DFT results

Compound; System; Functional; Remark; log10 γ (reaction probability per gas-phase collision with the surface, no blocking by the layer, 300 °C)
the reaction Rh(C2H4)2(Cp)* → Rh(C2H4)2* + (Cp)* on Rh(111) precovered with 1.3 (Cp) per nm²; 1.57 nm² cell; harmonic transition-state theory on rev-vdW-DF2; "this method missed its lab check on clean surfaces' barriers; the path may rise further; any barrier to entering the layer is left out; only an estimate, as no saddle converged; may be too fast, as any rise to the separated fragments isn't counted"; 0.0